First-principles data

With PBEsol+SOC, we obtain for a Hf atom occupying a Ga lattice site (HfGa) in chalcopyrite CGSe (Hf doping level: 25%) (remark: doubtful) a net spin moment of the cell of 0.107 μB and a largest spin moment on one atom of 0.036 μB.

Calculations on YLuSb₂O₈ (#5) with DFT-r2SCAN yield a volume of 12.2 Å³/atom.

With DFT-r2SCAN, we obtain for neutral interstitial Sc (Scᵢ) in ScPdSi (#157) (calculated in a cell of 27 atoms) a largest shift of a host atom of 1.648 Å.

Calculations on CoCu6Al (P4/mmm) with DFT-r2SCAN yield a lattice constant a of 3.623 Å and a lattice constant c of 7.168 Å.

With DFT-HSE06, we obtain for zircon lutetium vanadate a median energy of the optical transitions of 9.264 eV.

With DFT-r2SCAN, we obtain for an As atom occupying a N lattice site (As_N) (site 5 of 7) in Ti₇VCN₇ (#160) (As doping level: 4.76%) a density of states within about 0.4 eV of the Fermi level of 0.443 states/eV per atom.

Calculations on the (100) facet of Mn₂Pd₆Ag (#12) (d_slab = 8.2 Å) with r2SCAN+rVV10 (remark: not the ground state) yield a magnetic moment of 1.10 μB/atom.

Calculations on YMoN₃ (#40) with HSEsol yield a computed band gap of 1.99 eV.

Calculations on V₄MoMn₅ (#123) with DFT-r2SCAN yield a volume of 11.9 Å³/atom.

With DFT (LDA), we obtain for In substituting for Co in Co2ZrSi2 (I4/mmm) (25% In) a density of states within about 0.4 eV of the Fermi level of 0.541 states/eV per atom.

With DFT-PBEsol, we obtain for ZnHgSe2 (Cm) a formation energy of -0.41 eV/atom.

Calculations on Hf₄TaSe₁₀ (#12) with r2SCAN+D3(BJ) yield a density of states within about 0.4 eV of the Fermi level of 0.262 states/eV per atom.

Calculations on Cu3AgZn2Si2Te8 (C2) with DFT-PBEsol yield an energy of mixing from Cu2ZnSiTe4 and Ag2ZnSiTe4 in the I-42m structure of 3.816 meV/atom.

Calculations on a neutral Na-site vacancy (VNa) in a sheet of Na₂PdCl₆ (disodium hexachloropalladate) (calculated in a cell of 36 atoms) with DFT-PBEsol (remark: doubtful) yield a work function of 7.58 eV.

With DFT-PBEsol, we obtain for the (110) facet of Ag₂SnTe₃ (#36) (d_slab = 13.5 Å) a computed smallest direct gap of 0.418 eV.

With DFT-PBEsol, we obtain for a (110) film of Au8Sb (about 13 Å thick, with Ag for the outermost Au) a mean distance to the nearest neighbour of 2.874 Å, a height between the outermost atoms of 10.39 Å and a distance from a replaced site to the nearest atom of the rest of the film of 2.851 Å.

With DFT-HSE06, we obtain for a neutral V-on-Ti antisite (site 2 of 4) in ZrTi4VN6 (P1) (36-atom cell) a density of states within about 0.4 eV of the Fermi level of 0.274 states/eV per atom.

Calculations on CaAg5 (F-43m) with AM05 yield a density of states within about 0.4 eV of the Fermi level of 0.389 states/eV per atom.

With DFT-HSE06, we obtain for a Ga atom occupying a Zn lattice site (GaZn) in Rb₂ZnAsH (#11) (on 1 of 6 sublattice sites) a lattice constant a of 7.196 Å, a lattice constant b of 4.222 Å, a lattice constant c of 10.34 Å, a mean distance from the doped site to its nearest neighbour of 1.693 Å and a change in volume per atom of 0.971 %.

Calculations on SrGa₂Al (#62) with PET-OMat-S (machine-learned potential) yield a formation energy of -0.39 eV/atom.

With DFT-PBEsol, we obtain for the (001) surface of Ca2CdSb2 (Pnma) (8.7 Å film) a surface energy of 0.61 J/m2.

With DFT-r2SCAN, we obtain for a Nb atom occupying a Zr lattice site (NbZr) in ZrPdAs (#157) (on 1 of 9 sublattice sites) a substitution energy of 1.52 eV.

Calculations on Nb₅W₃ (#123) with DFT-r2SCAN yield a lattice constant a of 3.239 Å and a lattice constant c of 13.04 Å.

Calculations on Mg₅Zn₃Se₈ (#35) with DD-r2SCANH yield a computed widest gap near the Fermi level of 3.639 eV and a computed gap between filled and empty levels of 3.639 eV.